DFT results

We ran r²SCAN on Y3VO6 (R3) and found that its largest atomic spin magnetic moment is 1.664 Bohr magnetons.